Calculated properties

When tetragonal AgSrPO4 [I-4] is calculated with DFT-PBEsol, the elastic constant C44 is -0.76 GPa.
We ran PET-MAD-S 1.6+D3(BJ) (machine-learned potential) on Ti2Pt2InSb [I-42d] and found that its elastic constant C44 is 59.01 GPa, its VRH Poisson's ratio is 0.328, its speed of sound (longitudinal, polycrystalline) is 4.486 km s⁻¹, its S-wave velocity of the polycrystalline material is 2.269 km s⁻¹ and its elastic Debye temperature θ_D is 281.5 K.
When tetragonal cadmium cyanamide [I-42d] is calculated with PET-OMat-S (machine-learned potential), the elastic constant C44 is 6.16 GPa, the VRH Poisson's ratio is 0.420, the speed of sound (longitudinal, polycrystalline) is 3.984 km s⁻¹, the S-wave velocity of the polycrystalline material is 1.476 km s⁻¹ and the elastic Debye temperature θ_D is 192.3 K.
We ran PET-OMAD-S (machine-learned potential) on tetragonal MgCsSb [P4/nmm] and found that its elastic constant C44 is 7.92 GPa, its VRH Poisson's ratio is 0.247, its speed of sound (longitudinal, polycrystalline) is 2.816 km s⁻¹, its S-wave velocity of the polycrystalline material is 1.632 km s⁻¹ and its elastic Debye temperature θ_D is 164.6 K.